Calculations on CHC(C)O on the (10-15) surface of ruthenium with rev-vdW-DF2 yield an adsorbate net charge from Bader charge analysis of -1.25 e, an adsorption-induced work function shift Δφ for a surface area of 1.35 nm² per adsorbate of 0.10 eV and a maximum harmonic vibrational wavenumber of the adsorbate of 2898 1/cm. With rev-vdW-DF2, we obtain for Zn(N(CH3)2) adsorbed on Mo(110) an adsorbate net charge from Bader charge analysis of -0.36 e, an adsorption-induced work function shift Δφ for a surface area of 1.12 nm² per adsorbate of -0.57 eV and a maximum harmonic vibrational wavenumber of the adsorbate of 2970 1/cm.